Calculated properties

Within r²SCAN, monoclinic PdDy₂GeO₆ [No. 14] is found to have a density ρ of 8.32 g/cm3 and an energy above the convex hull of competing phases of 77 meV per atom. orthorhombic NiTh₂C [No. 63] was studied in r²SCAN, where its density ρ equals 11.02 g/cm3, its energy above the convex hull of competing phases equals -17 meV per atom, its cohesion energy equals 6.46 eV/atom and its total density of states (TDOS) at EF equals 0.68 per eV per atom. Within r²SCAN, tetragonal Pd₄S [No. 114] is found to have a density ρ of 10.20 g/cm3, an energy above the convex hull of competing phases of -2 meV per atom, a cohesion energy of 4.09 eV/atom and a total density of states (TDOS) at EF of 0.49 per eV per atom. Experiment gives Pd4S (P-421c) a density of 10.27 g/cm³ (single crystal, 298 K). Within r²SCAN, ScNbGa [P4/nmm] is found to have a density ρ of 5.93 g/cm3, an energy above the convex hull of competing phases of -3 meV per atom, a cohesion energy of 4.91 eV/atom and a total density of states (TDOS) at EF of 0.35 per eV per atom. Within r²SCAN, cubic MoSc [No. 221] is found to have a density ρ of 6.23 g/cm3, a cohesion energy of 4.40 eV/atom and a total density of states (TDOS) at EF of 1.416 per eV per atom. Within r²SCAN+U+rVV10, orthorhombic Mo₂NiO₇ [No. 52] is found to have a density ρ of 5.34 g/cm3 and an energy above the convex hull of competing phases of 52 meV per atom. Within r²SCAN, Ti6MnGe [Pm-3] is found to have a density ρ of 5.32 g/cm3, an energy above the convex hull of competing phases of 46 meV per atom, a cohesion energy of 4.64 eV/atom and a total density of states (TDOS) at EF of 0.88 per eV per atom. Within GGA-PBEsol, hexagonal GaMn₃Ti₃Si₂ [No. 189] is found to have a density ρ of 6.15 g/cm3, an energy above the convex hull of competing phases of 93 meV per atom and a total density of states (TDOS) at EF of 0.85 per eV per atom. triclinic Ti₂CaTe₅ [No. 2] was studied in r²SCAN, where its density ρ equals 5.34 g/cm3, its energy above the convex hull of competing phases equals 41 meV per atom, its cohesion energy equals 3.91 eV/atom and its total density of states (TDOS) at EF equals 0.23 per eV per atom. Within r²SCAN+rVV10, tetragonal Pd₂SeS [No. 139] is found to have a density ρ of 7.27 g/cm3, an energy above the convex hull of competing phases of 132 meV per atom, a cohesion energy of 3.96 eV/atom and a total density of states (TDOS) at EF of 0.56 per eV per atom. tetragonal Rh₂La [No. 141] was studied in r²SCAN, where its density ρ equals 8.64 g/cm3, its cohesion energy equals 5.48 eV/atom and its total density of states (TDOS) at EF equals 0.738 per eV per atom. orthorhombic PtTi₃P₂ [No. 63] was studied in r²SCAN+rVV10, where its density ρ equals 7.11 g/cm3, its energy above the convex hull of competing phases equals 70 meV per atom, its cohesion energy equals 5.83 eV/atom and its total density of states (TDOS) at EF equals 0.61 per eV per atom. tetragonal FeKO₂ [No. 122] was studied in r²SCAN+U, where its density ρ equals 3.35 g/cm3. orthorhombic CrGaFe₂O₆ [No. 33] was studied in r²SCAN+U, where its density ρ equals 5.23 g/cm3 and its energy above the convex hull of competing phases equals 4 meV per atom. Within optB86b-vdW, orthorhombic PdBe₂Br₆ [No. 53] is found to have a density ρ of 4.27 g/cm3 and an energy above the convex hull of competing phases of 35 meV per atom. Within GGA-PBEsol, tetragonal Sn₃IrFe₄Ta₂Ti [No. 119] is found to have a density ρ of 11.61 g/cm3 and a total density of states (TDOS) at EF of 0.37 per eV per atom.